4H-RuBaO₃ was studied in TPSS, where its density of states within about 0.4 eV of the Fermi level equals 0.614 states/eV per atom.
tetragonal AgCoZr₄ (P4/mcc) was studied in r²SCAN+rVV10, where its calculated band gap equals 0.0 eV.
Within HSE, a (110)-oriented orthorhombic Ni₃Co₄Ru surface (Pmm2) (6.1 Å film) (remark: doubtful) is found to have a work function of 4.4 eV.
Within mBEEF, tetragonal IrNb (P4/mmm) is found to have a density of states within about 0.4 eV of the Fermi level of 0.797 states/eV per atom.
tetragonal Pt₂TiScCa (I-4m2) was studied in r²SCAN+SOC, where its volume equals 21 Å³ per atom.
orthorhombic AgRbH₂Br₄ (I222) was studied in HSE, where its calculated widest gap near the Fermi level equals 4.321 eV and its calculated gap between filled and empty levels equals 4.321 eV.
Within r²SCAN+rVV10, Sb on the S site (Sb(S)) in trigonal W₂Nb₂STe₇ (P3m1) (1 in 4) is found to have a lattice constant a of 3.577 Å, a lattice constant c of 27.73 Å, a mean distance from the doped site to its 3 nearest neighbours of 2.765 Å and a change in volume per atom of 1.015 %.
Ga5AlAs2Sb4 (Cm) was studied in HSE, where its calculated widest gap near the Fermi level equals 0.455 eV and its calculated gap between filled and empty levels equals 0.455 eV.
Mg on the Ti site (Mg(Ti)) (site 2 of 2) in hexagonal InTi₄C₂P (P-6m2) (1 in 16) was studied in r²SCAN, where its substitution energy equals 2.2 eV.
Within HSE, monoclinic NbTaTi₃ (C2/m) is found to have a density of states within about 0.2 eV of the Fermi level of 0.880 states/eV per atom.
Within HSE, a (11-20)-oriented trigonal CdPb₂Se₂Te surface (P-3m1) (8.6 Å film) is found to have a calculated smallest direct gap of 2.127 eV.
Neutral Al on the Ti site (Al(Ti)) (site 1 of 2) in hexagonal AlTi₄AsN₂ (P-6m2) (32-atom cell, from the pure elements) was studied in r²SCAN, where its formation energy equals 2.6 eV.
Within HISS, a (10-10)-oriented hexagonal InRh₂Ba surface (P6₃/mmc) (4.0 Å film) (remark: doubtful: it includes the strain energy of another functional's geometry) is found to have a surface energy of 1.2 J/m².
Within GGA-PBEsol, the (110) surface of RuCoCuAl (F-43m) (4.1 Å film) is found to have a density of states within about 0.2 eV of the Fermi level of 1.004 states/eV per atom, a spin polarisation near the Fermi level of -43.73 % and a largest spin moment on one atom of 1.587 μB.
8H-ZnS was studied in HSE, where its calculated widest gap near the Fermi level equals 3.402 eV and its calculated gap between filled and empty levels equals 3.402 eV. As measured, it has a band gap of 3.83 eV (8H).
Within r²SCAN, a neutral Co-on-Ge antisite in Fe12CoGe3 (Pm-3m) (32-atom cell) is found to have a density of states within about 0.4 eV of the Fermi level of 0.629 states/eV per atom, a spin polarisation near the Fermi level of -43.72 %, a net spin moment of the cell of 64.89 μB and a largest spin moment on one atom of 2.803 μB.
A neutral N vacancy (V(N)) (site 1 of 2) in orthorhombic TaYN₂O (Pmc2₁) (40-atom cell, from the pure elements) was studied in DFT-LDA (remark: doubtful: it includes the strain energy of another functional's geometry), where its formation energy equals 4.2 eV.
Ag on the Sn site (Ag(Sn)) (10-fold site) in hexagonal Sn₃Pt₂ (P6₃/mmc) (5.56% Ag) was studied in GGA-PBEsol, where its density of states within about 0.4 eV of the Fermi level equals 0.332 states/eV per atom.
a (100)-oriented tetragonal Al₄InPSb₄ surface (I-4) (19.2 Å film) was studied in WC, where its ionization energy equals 4.9 eV.
Within r²SCAN, N on the S site (N(S)) (site 1 of 5) in monoclinic Zn₆HgS₅Se₂ (Cm) (1 in 15) (remark: doubtful) is found to have a net spin moment of the cell of 0.234 μB and a largest spin moment on one atom of 0.054 μB.
Within r²SCAN, a (001)-oriented orthorhombic TiV₂O₅ surface (Cmcm) (4.9 Å film) is found to have an electron affinity of 3.5 eV.
Within GGA-PBEsol, a (010) film of Zr2PtGe (about 8 Å thick (on the ordered crystal's own axes)) is found to have a work function of 3.9 eV.
RaSrBr4 (R-3m) was studied in r²SCAN, where its lattice constant a equals 5.433 Å and its lattice constant c equals 26.38 Å.
Within HSEsol, trigonal SnPb₂S₂Te (P-3m1) is found to have a calculated band gap of 0.5 eV.
orthorhombic Sc₂YN₃ (Pmmn) was studied in GGA-PBEsol, where its bulk modulus equals 195 GPa.
Within OFR2, a neutral B interstitial (Bᵢ) in tetragonal AuPt₃Ca₂Ge₄ (P-4m2) (30-atom cell, from the pure elements) (remark: doubtful: it includes the strain energy of another functional's geometry) is found to have a formation energy of 2.0 eV.
Within DFT-LDA, Pb on the Ga site (Pb(Ga)) in Heusler GaMnCo₂ (Fm-3m) (1 in 8) is found to have a density of states within about 0.4 eV of the Fermi level of 0.677 states/eV per atom, a spin polarisation near the Fermi level of 59.43 % and a largest spin moment on one atom of 2.687 μB.
Re substituting for Mo in MoN (P3m1) (1 in 18) was studied in rVV10 (remark: doubtful: it includes the strain energy of another functional's geometry), where its substitution energy equals 2.0 eV.
Within HSE, the (010) surface of Ag2AuGaF6 (C2/m) (17.1 Å film) is found to have a calculated smallest direct gap of 3.191 eV.
La substituting for Ta (site 1 of 2) in 1T'-TaTe2 (C2/m) (1 in 9) was studied in HSE06+D3(BJ) (remark: doubtful: it includes the strain energy of another functional's geometry), where its substitution energy equals -0.2 eV.
monoclinic Tl₂RbClBr₂ (Cm) was studied in PET-OMat-S (machine-learned potential), where its volume equals 39 Å³ per atom.
Within HSE, In on the Sn site (In(Sn)) in hexagonal Sn₃ZnZr₅ (P6₃/mcm) (1 in 12) is found to have a density of states within about 0.4 eV of the Fermi level of 0.600 states/eV per atom.